Simulation summary

compound; system; method; remark; result
α-cristobalite SiO2(101) surface with 4.9 single silanol groups per nm²; "Al atom (in C4H10AlO4; bonded to O and C, and to 2 O of the surface) of the adsorbed product of the step O-AlMe(OiPr)* + O3 → O-Al(OiPr)(CH2-OOOH)* (earlier: AlMe2(OiPr) monomer binds at O-H and loses Me as CH4), adsorbate coverage of 0.61 per nm²"; r²SCAN ΔSCF on r²SCAN+rVV10 geometries; "not checked against measurements; the product may have lower forms"; "Al 2p3/2 core-level binding energy shift ΔEB referenced to Al bonded to O and 2 C in the free Al(CH3)2(OiPr) molecule 0.27 eV; initial-state part of the Al 2p3/2 shift (relative to Al bonded to O and 2 C in gaseous AlMe2(OiPr)) 0.93 eV; final-state (screening) part of the Al 2p3/2 shift (relative to Al bonded to O and 2 C in gaseous AlMe2(OiPr)) -0.66 eV"
otherwise adsorbate-free Si(001)-2×1 at +3.0% in-plane strain; "reaction SiH2Cl* → SiHCl* + H* (decomposition of an adsorbed fragment; the group's H moves to a surface Si atom that is three or more bonds from its site, and its Si atom bonds to a surface Si atom that is two bonds from its site) at the two atoms of one dimer (Si-SiH2Cl and Si-Cl), 2.51 nm² surface cell"; transition-state theory on RPBE//r²SCAN+rVV10; "r2SCAN+rVV10 missed its lab check on barriers; a bare dimer is flat rather than buckled in some state; a lower path may exist; on this stretched face a flat dimer may be lower"; "base-10 logarithm of the barrier-crossing rate constant in s⁻¹ at 400 °C 3.4; base-10 logarithm of the barrier-crossing rate constant in s⁻¹ at 600 °C 5.6; base-10 logarithm of the barrier-crossing rate constant in s⁻¹ at 800 °C 7.1; base-10 logarithm of the barrier-crossing rate constant in s⁻¹ at 1000 °C 8.0"